{"compound": "hexagonal zinc sulphide", "measured": "ZnS (phase not stated): electronic permittivity 5.2 (optical dielectric constant)", "method": "PBE", "lowest optical phonon at the zone centre (negative if imaginary) [cm⁻¹]": 66.97, "mean electronic relative permittivity": 5.845}
{"compound": "trigonal Cd₃MgCo₂O₆", "space_group": "P31m", "method": "r2SCAN", "remark": "not the ground state", "formation energy [eV/atom]": -1.37}
{"compound": "orthorhombic RbAuSe", "space_group": "Cmcm", "system": "+1.6% biaxial strain in the (100) plane", "method": "PBEsol", "longest distance from Se to its first shell of neighbours [Å]": 2.425, "strain normal to the (100) plane [%]": -0.101}
{"compound": "orthorhombic Na₂YSe₂F", "space_group": "Cmmm", "method": "PBEsol", "remark": "without LO-TO splitting", "highest zone-center phonon frequency [cm-1]": 386}
{"compound": "CsCl-type ruthenium aluminide", "system": "+2.4% biaxial strain in the (001) plane, other dimensions held", "method": "MACE-MPA-0 (machine-learned potential)", "remark": "without LO-TO splitting", "highest zone-center phonon frequency [cm-1]": 258}
{"compound": "spinel MgGa2O4", "space_group": "Fd-3m", "measured": "a = 8.281 Å (spinel, single crystal, mainly inverse cation distribution), density 5.317 g/cm³ (spinel, single crystal, X-ray density)", "method": "PBE", "lattice constant a [Å]": 8.457, "density [g/cm³]": 5.002, "mean distance to the nearest neighbour [Å]": 2.001, "shortest distance from Ga to another atom [Å]": 2.026}
{"compound": "CsCl-type LiPd", "method": "PBE", "bulk modulus [GPa]": 74}
{"compound": "tetragonal AgAu₂N", "space_group": "P4/mmm", "system": "-1% biaxial strain in the (001) plane", "method": "PBE", "remark": "without LO-TO splitting", "highest zone-center phonon frequency [cm-1]": 512}